Simulation summary

PBEsol run on ScBaGeH (P-6m2, #187) finished: calculated Eg = 0.00 eV
SevenNet-l3i5 (machine-learned potential) run on OsSbS (P21/c, #14), uniaxial [100] strain of +4.5% finished: strain-induced change in total energy = 12.69 meV atom⁻¹, uniaxial tensile stress (negative in compression) = 4.753 GPa
LDA run on Ta3VSi4 (Pmm2, #25) finished: formation energy = -0.35 eV atom⁻¹
PET-OMat-S (machine-learned potential) run on La3FeAl2O9 (P4/mmm), +0.8% biaxial strain in the (001) plane finished: average volume per atom = 11.4 Å^3/atom